Simulation summary

ωB97M-V//ωB97X-D3(BJ) run on gas-phase dissociative electron attachment e⁻ + tBuNH2 → tBu + NH2⁻, parent molecule: tert-butylamine (remark: not checked against measurements) finished: 0 K thermochemical threshold energy = 2.92 eV
HSE06 + Boltzmann transport with a constant mean free path run on LaRhIn in P-62m, r2SCAN structure (remark: the same calculation in r2SCAN missed its lab check) finished: apparent carrier density 1/(e·abs(⟨RH⟩)) at 295 K = 6.07 ×10²² cm⁻³, Hall mobility μH at 295 K per nanometer of mean free path = 0.573 cm² V⁻¹ s⁻¹
r2SCAN meta-GGA run on wurtzite AlN with B on 8.33% of the cation sites, stress-free, one quasi-random Al44B4N48 cell, uniform polarization reversal through the layered hexagonal structure (remark: the same calculation in r2SCAN+rVV10 missed its lab check; real films switch at far lower fields) finished: theoretical intrinsic coercivity from the steepest slope of the polarization-reversal path, forward = 33.7 MV/cm, intrinsic coercive field for backward switching, from the steepest slope of the energy path = 33.6 MV/cm
a collision-limit estimate on PBE0-D3(BJ) with Lindemann falloff run on gas-phase reaction Al(C2H5)2I → Al(C2H5)I + C2H5 (remark: not checked against measurements) finished: lg(k_upper / s⁻¹) at 300 °C, 100 Pa of N2 = -6.6
r2SCAN+rVV10 run on am-HfO2 with 6.7 F per nm² of surface, ligand transfer F* + AlCl(CH3)2 → Cl* + AlF(CH3)2, which hands Cl to a top Hf atom (originally bonded to 5 F and 1 O), 1.19 nm² cell (remark: this method missed its lab check on barriers; a higher saddle may lie on the way; a lower path may exist; one patch of a glass that a learned potential made; the barrier may be largely the molecule's release from another site; the surface is metastable, as it has a lower form) finished: activation energy from the adsorbed state = 0.70 eV, apparent activation barrier relative to the separated reactants = -1.28 eV, barrier for the reverse step, starting from the adsorbed products = 0.58 eV, effective activation energy Ea,eff (largest uphill climb from any state to a later one, desorption included) = 2.00 eV
r2SCAN+rVV10 run on β-Si3N4(0001) with 6.0 NH2 and 6.0 NH per nm², etch step (*N)2(*NH)Ti(NH2) + HF(g) + H2O(g) → (*N)2(*NH)TiF + H2O(g) + NH3(g) (HF replacing NH2, with H2O as the proton's relay; Ti in place of the reacting Si atom), 1.50 nm² cell finished: ZPE correction to the activation energy from the adsorbed state = -0.11 eV, transition-state ZPVE relative to that of the separated reactants = 0.08 eV, zero-point correction ΔE_ZPE to the adsorption energy of the co-adsorbed reactant pair = 0.19 eV, zero-point vibrational energy (ZPVE) correction to the reaction energy, with reactants and products at infinite separation = 0.07 eV
CCSD(T)//ωB97X-D3(BJ) run on the gas-phase dissociative ionization e⁻ + SnCl2(OMe) → SnCl2 + OCH3⁺ (rearranged) + 2 e⁻ (remark: not checked against measurements) finished: 0 K thermochemical threshold energy = 8.49 eV
HSE06 on r2SCAN geometries run on aluminum arsenide in F-43m, no. 216, CTB on (111), a rotation twin, repeated every 36 Å (remark: not checked against measurements; a shift away from the gap comes only from the repetition) finished: calculated bandgap narrowing = -0.038 eV, valence-band offset relative to the perfect crystal (positive when the edge is higher) = 0.012 eV, ΔEc relative to the perfect crystal (positive = higher in energy) = 0.050 eV
CCSD(T)//ωB97X-D3(BJ) run on vapor-phase NH3 addition to WO2Cl2 producing WO(NH2)(OH)Cl2 (remark: not checked against measurements; its basis overbinds saddles with such heavy atoms, so the barrier is probably too low) finished: activation enthalpy ΔH‡ at 298 K for the singlet pathway from isolated reactants = 75.6 kJ/mol
RPBE//rev-vdW-DF2 run on Ir(C2H5)(CO)3* + H* → Ir(CO)3* + C2H6* on Ir(111) (remark: a ligand is bound by another atom than usual; the barrier may be far too high, as the path may not begin at the reactant's lowest pose; only an estimate, as no saddle converged) finished: transition-state energy relative to the separately adsorbed reactants = 0.93 eV
r2SCAN + harmonic transition-state theory run on titanium monosilicide in Pnma, no. 62, migration of the H interstitial, no tunneling, in the slowest direction, along [001] (remark: not checked against measurements) finished: log10 diffusivity (m²/s, T = 100 °C) = -17.9, log10 diffusivity (m²/s, T = 400 °C) = -12.6, log10 diffusivity (m²/s, T = 800 °C) = -10.1, diffusion activation energy Q (from the slope of the Arrhenius plot at 400 °C) = 0.87 eV, log10 of the diffusion pre-exponential factor D0 (m²/s) at 400 °C = -6.0
scalar-relativistic CCSD(T) run on isolated H⁰–K⁰ atom pair, lowest electronic state found, head-on collision, by centre-of-mass energy (remark: not checked against measurements) finished: turning-point distance for a collision energy of 3000 eV = 0.0615 Å
one-shot HSE06 on r2SCAN+rVV10 orbitals and geometries run on a free-standing (100) film of 6 cation layers cut from α-PbO2-type (Pbcn) TiO2, indexed on a 4.5 × 5.5 × 4.9 Å cell, bare (remark: not checked against measurements; one-shot gaps come out too wide in this compound; the k-mesh can miss a band edge) finished: mean electron affinity of the two faces = 4.28 eV, calculated Eg (counting any surface states) = 4.6 eV
r2SCAN meta-GGA run on polar orthorhombic (Pca21) ZrO2 with Ti on 6.25% of the cation sites, (111) film at -1% biaxial strain, one quasi-random Zr30Ti2O64 cell (remark: not checked against measurements) finished: mean static k value at fixed strain = 27.4, out-of-plane static relative permittivity of the film, strain-clamped = 27.9, mean electronic dielectric constant = 5.15, long-axis (a) static dielectric constant, strain-clamped = 22.9, clamped static relative permittivity along b = 29.4, low-frequency dielectric constant along [001], the polar axis, at constant strain = 29.8
DFT (PBEsol) run on amorphous SiO2 with 4.1 OH per nm², band of the Si-H stretch of SiH2 bonded to two O (2 modes per cell) at the reacting site after the step O-H* + O-SiH3* → (O)2SiH2* + H2 (earlier: SiH3(NiPr2) binds at O-H and loses NiPr2 as HNiPr2), 1.5 nm² cell (remark: one small patch, and a learned potential made the glass; the product may have lower forms) finished: average length of the bonds undergoing the stretching vibration = 1.489 Å
transition-state theory with Eckart tunneling on r2SCAN-D4//ωB97X-D3(BJ) run on the gas-phase oxidative addition Mo(CO)5 + HCl → MoHCl(CO)5 (remark: the same calculation in ωB97M-V missed its lab check on rates; part of the path wasn't followed, so the barrier may be higher; overstated, as the saddle lies below the reactants; may be far slower at low pressure) finished: log10 rate constant (cm3 molecule-1 s-1, 100 °C, high-P limit) = -11.6, log10 rate constant (cm3 molecule-1 s-1, 200 °C, high-P limit) = -11.8, log10 rate constant (cm3 molecule-1 s-1, 300 °C, high-P limit) = -11.9, log10 rate constant (cm3 molecule-1 s-1, 400 °C, high-P limit) = -12.0
rev-vdW-DF2 run on the reaction Rh(cod)(Cp)* + O* → Rh(cyclo[CH2CH2CHCHCH2CHCHCH])(Cp)* + OH* on Rh(111) precovered with 5.1 O per nm², 1.57 nm² cell, cod: 1,5-cyclooctadiene (remark: this method missed its lab check on clean surfaces' barriers; the clean surface's cell may differ in width; it binds differently on the clean surface) finished: transition-state destabilisation relative to the clean surface, both energies referenced to the gas (positive = less stable) = 0.62 eV
ωB97X-D3(BJ) run on gaseous HfF2(NMe2), name: (dimethylamido)difluorohafnium finished: central atom–ligand distance d(Hf–F) = 1.926 Å, Hf–N distance = 2.006 Å, θ_F-Hf-F = 127 deg, F–Hf–N valence angle = 117 deg
optB86b-vdW on r2SCAN geometries run on TaC in Fm-3m, Au migration by the vacancy mechanism, on C's site, paired with a vacancy of C (remark: not checked against measurements) finished: solute–vacancy binding enthalpy at 0 K (positive when the pair is bound) = 0.12 eV
LAK on r2SCAN geometries run on low-density amorphous InGaZnO4 (4.75 g/cm³), O atom (neighbours Zn at 1.90 Å (which has 4 O), In at 2.08 Å (4 O), In at 2.15 Å (5 O); 3.02 Å from the defect) at an O vacancy (charge +1; the missing O was bonded to 1 In and 2 Zn; nearest metals In at 1.9 Å, Zn at 2.4 Å, Zn at 2.7 Å, Ga at 3.2 Å and Ga at 3.4 Å) (remark: not checked against measurements; a learned potential made the glass; this form is never the stable one in HSE06) finished: isotropic ¹⁷O hyperfine constant a_iso = -90.0 MHz, ¹⁷O hyperfine principal value (smallest in magnitude) = -77.0 MHz, ¹⁷O hyperfine tensor eigenvalue of second-largest magnitude = -77.0 MHz, ¹⁷O HFC tensor principal value of greatest magnitude = -115 MHz
PBE0-D3(BJ)//ωB97X-D3(BJ) run on Mn(CO)3⁻ formation by electron attachment to gas-phase MnCl(CO)3 with loss of a neutral chlorine atom (remark: not checked against measurements; the double hybrid and the other functionals disagree; a ground state's spin is unsure) finished: 0 K thermochemical threshold energy = 2.57 eV
r2SCAN meta-GGA run on c-silicon, C–N complex (C_Si–N_i), charge -1, Cs symmetry, local vibrational mode: the highest of 5, an asymmetric Si-N-Si stretch finished: Δω_harm (¹⁴N → ¹⁵N at the defect N) = -34.4 1/cm
a mean-field microkinetic model on optB88-vdW//rev-vdW-DF2 (worse than guessing on published processes) run on thermal ALD of Ru on Ru(0001) from Ru(C6H6)(tmm), then O2, then NH3, doses: 10 Pa for 2 s then 100 Pa for 10 s then 100 Pa for 10 s, with 5 s purges, tmm: trimethylenemethane (remark: this model missed its lab check; the model has no sink for the precursor's carbon, so any that stays limits growth; self-limited growth) finished: net Ru deposition per ALD cycle at 400 °C = 4.3 atoms/nm²
PBE0-D3(BJ)//ωB97X-D3(BJ) run on SiClI⁻ formation by electron attachment to gas-phase SiClBrI with loss of a neutral bromine atom (remark: not checked against measurements) finished: 0 K thermochemical threshold energy = 0.79 eV